First-principles data

Formula, Space group, Case, Theory, Remark, Result
neutral loss of OH on electron ionization of gaseous HCOOH (products: HCO⁺ + OH + 2 e⁻), -, parent molecule: formic acid, PBE0-D3(BJ)//ωB97X-D3(BJ), -, thermodynamic threshold (T = 0 K) 13.03 eV
"hydroxylated monoclinic HfO2(-111) surface (2.3 terminal OH/nm², 2.3 bridging OH/nm²)", -, "surface Hf atom (bonded to 6 O, and to O of the adsorbate; 1.6 Å below the adsorbate-free surface's top heavy atom) beside the adsorbed product of the step O-Hf(MeCp)2(OMe)* + H2O → O-Hf(MeCp)2(OH)* + MeOH (earlier: Hf(MeCp)2Me(OMe) binds at O-H and loses Me as CH4), θ = 0.76 nm⁻²", r²SCAN ΔSCF on r²SCAN+rVV10 geometries, "its lab check passed, but had no case like this; its calibration, in a metal, may not carry over; the product may have lower forms; less sure for a transition metal in a compound", Hf 4f7/2 XPS peak position on a binding-energy scale zeroed at the adsorbate-free surface's vacuum level and calibrated with one measured line 21.48 eV
"Li–Zn pair (neutral atoms, isolated)", -, "CM-frame energies, classical scattering off the repulsive wall of the lowest electronic state found", scalar-relativistic ωB97M-V, not checked against measurements, transport cross section at 100 eV 1.58 Å²; transport cross section at 300 eV 0.793 Å²; transport cross section at 1000 eV 0.315 Å²; transport cross section at 3000 eV 0.122 Å²
Si at the Σ5 (001) twist boundary in body-centred cubic Mo, -, solute concentration at the boundary of 1 atom/0.99 nm², RPBE, only its sign in r2SCAN was checked against measurements, "Rice-Wang ΔW_sep per solute, most favorable free-surface site on either side of the fracture (< 0 embrittling) -0.83 eV"
"dangling bond on a silicon atom with two Si and one O nearest neighbors, in the vicinity of the interface of the Si(001)/SiO2/HfO2 stack", -, "0.5 Å into the Si from interface 4, the lower (001) face of Si against SiO2, Fermi level at the VBM of Si, against H2 molecules", HISS, one site in one model; not checked against measurements, "formation energy starting from the H-saturated site, charge state q = +1 1.09 eV; formation energy starting from the H-saturated site, charge state q = 0 1.44 eV; formation energy starting from the H-saturated site, charge state q = -1 2.89 eV"
hafnium nitride, Fm-3m, "random distribution of S on the N sublattice, 2.9 defects per 100 lattice sites, i.e. 6% of the N sublattice", PBEsol, -, "RMS atomic displacement from lattice sites 0.08 Å; largest principal strain against the perfect crystal at equal volume (in any cell, uncertain by up to 2 points) 0.3 %"
gas-phase reaction AlH2I → AlH + HI, -, -, ωB97M(2)//PBE0-D3(BJ), not checked against measurements, ΔH_rxn at 298 K 260.9 kJ/mol
SiHI3 adsorbed on Si-terminated MnP-type RhSi(011) (axes b < a < c), -, -, detailed balance with unit sticking on rev-vdW-DF2, "this method missed its lab check on binding energies; some starts fell apart, so it may be short-lived", "desorption rate constant at 200 °C, log10(k/s⁻¹) 8.5; desorption rate constant at 300 °C, log10(k/s⁻¹) 9.9; desorption rate constant at 400 °C, log10(k/s⁻¹) 10.9"
"Sb–Hf pair (neutral atoms, isolated)", -, "pair energy minus the sum of the isolated-atom energies, lowest state found", scalar-relativistic PBE0, "not checked against measurements; lacks spin-orbit coupling, which matters here", interaction energy at a separation of 1.8 Å 8.956 eV; interaction energy at a separation of 2 Å 1.762 eV; interaction energy at a separation of 2.2 Å -1.451 eV; interaction energy at a separation of 2.4 Å -2.543 eV
amorphous InGaZnO4 (a-InGaZnO4), -, "In atom (bonded to 5 O; 2.72 Å from the defect) at interstitial H (charge -1; as H on metal; nearest metals In at 2.1 Å, In at 2.1 Å, Zn at 2.7 Å, Ga at 2.7 Å and In at 2.7 Å)", r2SCAN, "not checked against measurements; a learned potential made the glass; usually not the lowest form at this charge; without the cell's charged background, about 0.2 eV higher per unit of positive charge; with the core hole its sign may differ", initial-state In 1s core-level binding energy shift relative to the In average in the defect-free film -0.28 eV; initial-state chemical shift of the In 1s XPS binding energy from the same atom's defect-free value -0.15 eV
In7Pt3, Im-3m, DFT-r2SCAN optimised crystal structure, r²SCAN + Boltzmann transport with a constant mean free path, "this method missed its lab check; the mean Hall coefficient's sign depends on the scattering that is assumed; the bands' parts of the mean Hall coefficient nearly cancel, so unequal scattering could change even its sign", "ordinary RH (295 K, B → 0) 2.49 ×10⁻¹⁰ m³/C"
beta-Ga2O3, C2/m, "interstitial Mg, in the growth that favours it most, with chemical potentials relative to the elements of -2.95 eV for Mg", r²SCAN with HSE06 band edges, a lower state may be missing; not checked against measurements, formation energy in the +2 charge state with the Fermi level at the valence band maximum -3.17 eV; defect formation enthalpy with the Fermi energy at midgap 1.02 eV
Ru, P63/mmc, dissolved Co, PBEsol on r²SCAN geometries, the same calculation in r2SCAN missed its lab check on differences between solutes, "equilibrium Ea for diffusion via vacancies, from the ground-state site 5.06 eV"
gaseous Sc(OMe), -, name: methoxoscandium, ωB97X-D3(BJ), -, energy of zero-point vibrations 1.127 eV; harmonic frequency of the softest vibrational mode 138 1/cm; highest vibrational frequency in the harmonic approximation 3109 1/cm
gold, Fm-3m, "free-standing (110) nanofilm (thickness 3.06 nm), 21 monolayers, 300 K, transport along [1-10]", PBEsol on rescaled r²SCAN geometries, not checked against measurements, Sharvin conductance per unit width 36.0 G₀/nm; ballistic conductance per unit area 0.921 ×10¹⁵ S/m²; Sharvin conductance per unit area relative to the bulk value 1.00; CRTA conductivity divided by the bulk value at identical τ 0.923
interstitial H in amorphous In-Zn oxide (In:Zn = 2:1), -, "charge -1, as a hydroxyl whose O is bonded to Zn at 2.12 Å, In at 2.17 Å, In at 2.30 Å, with the next O 1.96 Å from H", r2SCAN, a learned potential made the glass; this method's wavenumbers just missed their lab check, O-H stretching mode frequency (harmonic) 3478 1/cm; d_O-H 0.979 Å; Bader net charge on hydrogen 0.60 e
cubic diamond (carbon), -, "substitutional Zr impurity, neutral defects at 1e20 cm⁻³", PBEsol (partly with r²SCAN force constants) + T-matrix and Boltzmann transport, "the same calculation in r2SCAN missed its lab check; from a small supercell, whose images affect the defect strongly", phononic thermal conductivity kph at 200 K 677 W/(m K); phononic thermal conductivity kph at 400 K 384 W/(m K); phononic thermal conductivity kph at 600 K 345 W/(m K)
non-polar orthorhombic (Pbcn) HfO2 with Ti on 6.25% of the cation sites, -, "clamped to the polar phase's (111) plane at +2% biaxial strain, in its own lowest orientation, one quasi-random Hf30Ti2O64 cell", r²SCAN+rVV10, -, cell volume per cation 35.37 Å^3; mean in-plane stress (tensile positive) 0.8 GPa
amorphous 1:4:1 indium-gallium-zinc oxide, -, "O vacancy holding one H (charge 0; as H on metal; the missing O was bonded to 1 In, 1 Ga and 1 Zn; nearest metals Ga at 1.7 Å, In at 1.8 Å, Zn at 2.1 Å, Ga at 3.5 Å and Zn at 3.6 Å)", r2SCAN, not checked against measurements; a learned potential made the glass; it may ionize in a larger cell; this form is never the stable one in HSE06, "standard deviation σ of the entire In, Ga and H hyperfine pattern in ESR 183.3 mT; standard deviation of the full EPR spectrum due to In, Ga and H hyperfine splittings excluding the largest-contributing nucleus 48.4 mT; unpaired-spin participation ratio relative to the cell size (about 170 atoms) 0.052"
bare Cu(111) as against amorphous HfO2 with 6.7 × 10¹⁴ OH/cm², -, "initial uptake of HfCl4 after the inhibitor trimethoxy(propyl)silane (100 Pa; a full layer wherever it stays), precursor supplied at 10 Pa", transition-state theory on r²SCAN+rVV10 (no better than guessing on published processes), "this method missed its lab check on sticking probabilities; first steps on ideal surfaces, not a film's selectivity; one patch of a glass that a learned potential made; the limits are for a further step that takes 1 s or no time; this approach missed its lab check on selectivity", "minimum log10 ratio of the uptake rate on Cu(111) to that on HfO2 at 150 °C -2.7; upper bound of log_10(r_Cu(111)/r_HfO2), r = uptake rate, at 150 °C 2.6"
the gas-phase dissociative ionization e⁻ + BCl3(NCMe) → BCl2(NCMe) + Cl⁺ + 2 e⁻, -, NCMe: acetonitrile, ωB97M-V//ωB97X-D3(BJ), not checked against measurements, thermodynamic threshold (T = 0 K) 16.67 eV
tantalum, Im-3m, "freestanding nanowire (growth direction [110], diameter 0.44 nm), longitudinal transport at 300 K, 4 atoms per period", PBEsol on rescaled r²SCAN geometries, "not checked against measurements; run without spin, though it may be magnetic", Sharvin conductance 3.94 G₀; ballistic conductance per unit area 2.01 ×10¹⁵ S/m²; Sharvin conductance per unit area relative to the bulk value 1.12; CRTA conductivity divided by the bulk value at identical τ 0.983
third transition state in the aqueous cleavage of the Si-O bond of SiF3-OSi(OH)3 (a cluster model of SiO2) by HF with H3O⁺, -, "3 further explicit waters, etchant at 1 mol/L, its parts already together, associative path; at this point: H transfer", B3LYP-D4/C-PCM, -, silicon–oxygen separation along the bond to the leaving group 1.855 Å; unsigned wavenumber of the imaginary mode 504 1/cm
β-Si3N4(0001) with 6.0 Si-H and 6.0 NH per nm², -, "band of the antisymmetric Si-N stretch of NH bonded to two Si (mixed with the bend of SiH bonded to three N; bend of NH bonded to two Si; 9 modes per cell), 1.5 nm² per periodic cell", PBEsol, "not checked against measurements; rough, from few k-points", "integrated IR absorption intensity per cell, summed over both in-plane polarisations 2200 km/mol"
Mo80Al20 (amorphous), -, rapidly cooled from the liquid state, PBEsol, one sample is partly crystalline; not fully relaxed; a learned potential made the glass, shortest Al–Al distance 2.41 Å; minimum Al–Mo interatomic distance 2.45 Å; shortest Mo–Mo distance 2.37 Å
NiAl(110) with 4.3 Br per nm² on its terrace, -, "etch step *AlBr + *Br → AlBr2(g) (the Al is an adatom, and takes Br from the terrace), 0.92 nm² slab cell", rev-vdW-DF2//r²SCAN+rVV10, not checked against measurements; the open-shell product is less sure, ΔE_rxn (to separated products) 2.87 eV; E_des of the gaseous product 3.13 eV; E_des (from the most stable adsorbed form found) 3.19 eV
gas-phase reaction CaF2 → CaF + F, -, -, ωB97M(2)//PBE0-D3(BJ), not checked against measurements, bond-breaking enthalpy at 298 K 569.9 kJ/mol
silicon, -, "interstitial Ti, total magnetic moment 2 μB for q = +2 and 3 μB for q = +1", DD-r²SCAN, "this level is far from its measurements; from an extrapolated curve; such barriers missed their lab check, and real ones can be far lower", "classical hole-capture energy barrier from the crossing of the configuration-coordinate curves, initial charge +1 0.00 eV"
the gas-phase dissociative ionization e⁻ + Si2H5(NiPr2) → NiPr2⁺ (rearranged) + Si2H5 + 2 e⁻, -, parent molecule: (diisopropylamino)disilane, PBE0-D3(BJ)//ωB97X-D3(BJ), not checked against measurements, thermodynamic threshold (T = 0 K) 8.60 eV
"amorphous SiO2 surface with OSiMe3 and OH coverages of 2.1 and 2.1 nm⁻², respectively", -, "etch step (*O)3Si(OH) + HCl(g) → (*O)2SiCl(OH) + *OH (HCl breaking the Si-O back bond), initial coordination shell of the reacting Si: 4 O at 1.61, 1.61, 1.62 and 1.65 Å, scissile bond 1.65 Å, supercell area 1.45 nm²", r²SCAN+rVV10, one patch of a glass that a learned potential made; one site of one small amorphous model; the reference surface relaxed to a lower form, final-state length of the newly formed Si–Cl bond 2.06 Å; final-state length of the newly formed O–H bond 0.96 Å
intermediate species in the vapor-phase ligand exchange of GaF3 with Al(CH3)2Cl producing GaClF2 and Al(CH3)2F, -, "singlet, both breaking and forming bonds present", PBE0-D3(BJ)//ωB97X-D3(BJ), not checked against measurements, enthalpy change from the free reactants at 298 K -185.9 kJ/mol
tetragonal tin monoxide, -, "O vacancy adjacent to an O vacancy, charge 0, atom: Sn with 2 O at 2.30 to 2.33 Å, 2.1 Å from the defect", r2SCAN, the vacancy's electrons may be shared out unevenly, Sn Bader charge q (ground state) 0.48 e; change in Sn Bader charge relative to the perfect crystal -0.84 e